Simulation summary

r2SCAN on PBEsol geometries gives randomly distributed Al vacancies in Ru-Al compound RuAl (Pm-3m) (starting from ferromagnetic order, with defects on 12% of aluminum positions, or 6.1 out of 100 sites in the crystal) (remark: this functional tends to overestimate metals' moments; relaxed without spin) a mean absolute local magnetic moment of 0.07 Bohr magnetons and a highest absolute value of the atom-resolved magnetic moments mi of 0.90 Bohr magnetons.
r2SCAN on PBEsol geometries gives amorphous Ni72Al18O10 (melt-quenched, begun with parallel moments) (remark: its elements have begun to separate, so it may depend on the cell's size; this functional tends to overestimate metals' moments; a learned potential made the glass) an average absolute atomic magnetic moment of 0.36 Bohr magnetons and a peak magnitude of the atomic magnetic moments of 0.96 Bohr magnetons.
PBEsol gives non-crystalline Ni3Si (quenched from the melt, started from a ferromagnetic spin configuration) (remark: one sample is partly crystalline; a learned potential made the glass) an average absolute atomic magnetic moment of 0.00 Bohr magnetons and a peak magnitude of the atomic magnetic moments of 0.00 Bohr magnetons.
LDA on PBEsol geometries predicts that randomly distributed N interstitials in cobalt silicide (CoSi) (P213) (3.1 per 100 host sites, ferromagnetic initial configuration) has a mean absolute local magnetic moment of 0.00 Bohr magnetons and a highest absolute value of the atom-resolved magnetic moments mi of 0.00 Bohr magnetons.
PBEsol gives disorder due to antisite defects in Al-Ti compound Al3Ti (I4/mmm) (D0₂₂, long-range order parameter S = 0.89 (S = 1 fully ordered, S = 0 random), ferromagnetic starting moments) (remark: relaxed without spin) a mean absolute local magnetic moment of 0.00 Bohr magnetons and a highest absolute value of the atom-resolved magnetic moments mi of 0.01 Bohr magnetons.